Compound	Symmetry	Case	Functional	Remark	Result
an isolated pair of neutral Mg and Nb atoms	-	lowest electronic state found, relative to the separate atoms	scalar-relativistic CCSD(T)	not checked against measurements; less sure, as one determinant describes the pair poorly	interaction energy ΔE$_{int}$ at 0.6 Å 552.6 eV; interaction energy ΔE$_{int}$ at 0.7 Å 328.2 eV; interaction energy ΔE$_{int}$ at 0.8 Å 210.2 eV
β-Si$_{3}$N$_{4}$	P6$_{3}$/m	Si$_{\mathrm{N}}$–V$_{\mathrm{N}}$, charge -3, spin 1/2, on the N site with 3 Si at a mean 1.74 Å and the N site with 3 Si at a mean 1.74 Å, about C1 symmetry, nucleus: Si with 2 N at 1.79 to 1.83 Å and 2 Si at 2.18 to 2.34 Å, 2.34 Å from the atom with the most spin	r²SCAN on HSE06 geometries	the isotropic part lacks core polarization	A$_{iso}$(²⁹Si) -81.1 MHz; silicon-29 dipolar hyperfine coupling constant (A∥ − A$_{iso}$)/2 -13.3 MHz
bixbyite In2O3	Ia-3	S6-symmetric In site	r2SCAN meta-GGA	-	d(In–O) for the 6 closest O atoms 2.19 Å; In–O bond-stretching stiffness for each of the 6 O atoms closest to In 4.3 eV/Å²
reaction CHCHCO* + O* → CCHCO* + OH* on the Ni(111) surface	-	-	RPBE//rev-vdW-DF2	-	activation barrier with respect to the separately adsorbed reactants 1.39 eV
amorphous multicomponent oxide with In, Ga and Zn cations in a mole ratio of 2:1:2	-	O atom (bonded to 1 In, 1 Ga and 2 Zn; 2.69 Å from the defect) at interstitial H (charge +1; as a hydroxyl; nearest metals Zn at 2.4 Å, In at 2.5 Å, Ga at 2.5 Å, Ga at 2.5 Å and Zn at 2.6 Å)	r2SCAN meta-GGA	not checked against measurements; a learned potential made the glass; without the cell's charged background, about 0.2 eV higher per unit of positive charge; with the core hole its sign may differ	initial-state O 1s binding energy relative to the average for oxygen in the defect-free film 0.29 eV; initial-state contribution to the O 1s binding energy shift, referenced to the same atom with no defect present 0.05 eV
the gas-phase reaction HfCl4 + cyclo[NHSiH2NHSiH2] → Hf(NHSiH2NHSiH2Cl)Cl3	-	second reactant: a molecular model of a silazane ring of two Si; surface modeled: silicon nitride	transition-state theory with Eckart tunneling on ωB97M-V//ωB97X-D3(BJ)	not checked against measurements; a structure keeps a stray imaginary mode; overstated, as the saddle lies below the reactants	log10(k$_{∞}$/cm³ molecule⁻¹ s⁻¹) at 100 °C -12.3; log10(k$_{∞}$/cm³ molecule⁻¹ s⁻¹) at 200 °C -12.8; log10(k$_{∞}$/cm³ molecule⁻¹ s⁻¹) at 300 °C -13.2; log10(k$_{∞}$/cm³ molecule⁻¹ s⁻¹) at 400 °C -13.4
amorphous In-Ga-Zn oxide (In:Ga:Zn = 3:2:1)	-	Ga atom (bonded to 4 O; 3.71 Å from the defect) at an O vacancy (charge 0; the missing O was bonded to 3 In and 1 Ga; nearest metals Ga at 1.4 Å, In at 1.8 Å, In at 2.3 Å, In at 2.9 Å and Ga at 3.7 Å)	r2SCAN meta-GGA	not checked against measurements; a learned potential made the glass; the structure isn't a minimum in HSE06; with the core hole its sign may differ	initial-state Ga 1s binding energy relative to the average for gallium in the defect-free film -0.05 eV; initial-state contribution to the Ga 1s binding energy shift, referenced to the same atom with no defect present -0.18 eV
t-phase Hf$_{0.5}$Zr$_{0.5}$O$_{2}$ (P42/nmc) with 18.8% Dy (cation-site basis) and 4.69% compensating O vacancies (O-site basis)	-	stress-free, one quasi-random Hf13Zr13Dy6O61 cell	HSE06 hybrid DFT	the same calculation in r2SCAN+rVV10 missed its lab check; the tetragonal cell is distorted, and is tetragonal only on average; nearer to cubic than to tetragonal	⟨ε^S⟩, static relative permittivity 28.9; lowest principal clamped static permittivity ε^S 25.7; intermediate principal value of the clamped static dielectric tensor 26.8; largest principal low-frequency dielectric constant, clamped (fixed strain) 34.2
SiCl on Rh(211)	-	1.07 nm² cell	rev-vdW-DF2	the surface itself rearranges	ΔE$_{f}$ per adsorbate at θ = 11.2 nm⁻² (ref. SiH$_{4}$(g), HCl(g), H$_{2}$(g)) -2.49 eV
gas-phase reaction SrCl2 → SrCl + Cl	-	-	PBE0-D3(BJ)	not checked against measurements	bond-breaking enthalpy at 298 K 466.3 kJ/mol; entropy of reaction at 298 K and 1 bar 111 J/(mol K)
polar o-phase (Pca21) HfO$_{2}$ (001) film with 6 layers of metal ions and vacuum on both sides	-	polar axis c, 1×2 cell, with 2 × (OH⁻ added on the positive face and H⁺ added on the negative face), doped with 1 La for Hf and 1 interstitial H per 52 Å² cell, dopants in the middle layers	LDA on r²SCAN+rVV10 geometries	not checked against measurements	ΔE$_{sol}$ (host + hexagonal La$_{2}$O$_{3}$ + H$_{2}$O → doped host + monoclinic HfO$_{2}$) -0.527 eV per La
Pd3Pb2Se2	R-3m	r2SCAN structure	r²SCAN + spin-orbit coupling + Boltzmann transport with a constant mean free path	not checked against measurements	orbital contribution to the transverse MR ratio (3-axis avg., B·λ = 100 T·nm) 2.5 %; orbital contribution to the transverse MR ratio (3-axis avg., B·λ = 1000 T·nm) 86 %; orbital contribution to the longitudinal magnetoresistance at Bλ = 100 T nm, averaged over x, y and z 1.0 %; orbital contribution to the longitudinal magnetoresistance at Bλ = 1000 T nm, averaged over x, y and z 20 %
bare Ru(0001)	-	reaction [C4H9S]* + Ru(tmm)(CO)3 → [C4H9S]Ru(tmm)(CO)2* + CO (Ru(tmm)(CO)3 = tricarbonyl(trimethylenemethane)ruthenium) at a full inhibitor layer of butanethiol (bound by BuSH → C4H9S* + ½ H2; 5.7 per nm²), 1.57 nm² cell, gas at 10 Pa	transition-state theory on optB88-vdW//r²SCAN+rVV10	not checked against measurements; from a constrained structure, not a true saddle; with estimated vibrations	log10 of the forward rate constant from the adsorbed state (s⁻¹) at 250 °C -51.4
Ge(100)-(2×1):H with one H per dimer atom	-	etch step (*Ge)2(*GeH)GeH + HCl(g) → (*Ge)(*GeH)GeHCl + *GeH (HCl breaking the Ge-Ge back bond), 1.28 nm² cell	r²SCAN+rVV10	not checked against measurements	pre-reaction adsorption energy (negative = favorable) -0.21 eV; product energy relative to the separated reactants 0.14 eV
clean (111) surface of platinum	-	reaction Ru(tmm)(CO)3 → C7H5O3Ru* + H* (by C-H scission; Ru(tmm)(CO)3 = tricarbonyl(trimethylenemethane)ruthenium) at a full inhibitor layer of butanethiol (bound by BuSH → C4H9S* + ½ H2; 5.4 per nm²), less one molecule per cell,, 1.67 nm² cell	r²SCAN+rVV10	not checked against measurements	reaction energy from the separated reactants to the adsorbed products 0.38 eV
aqueous cleavage of the Si-Si bond of SiF-Si at a corner of a ten-atom cage cut from silicon and capped with H, as on a (111) face (a cluster model of silicon) by HF	-	3 further explicit waters, etchant at 1 mol/L, associative path	ωB97M-V/C-PCM//B3LYP-D4	this method missed its lab check	reactant-complex free energy at 25 °C, referenced to the free reactants 33.7 kJ/mol; G$_{rel}$ of the 1st TS (Si–F formation with 2-fold H transfer, 25 °C, separated reactants as reference) 70.5 kJ/mol; ΔG(INT1, adduct) at 25 °C relative to separated reactants 69.9 kJ/mol; Gibbs free energy change at 25 °C from the separated reactants to the second intermediate, with the bond broken and a new group bonded to the central atom 102.4 kJ/mol; G(TS3, H transfer) − G(isolated reactants) at 25 °C 117.3 kJ/mol; ΔG of the product complex vs. separated reactants (25 °C) -54.1 kJ/mol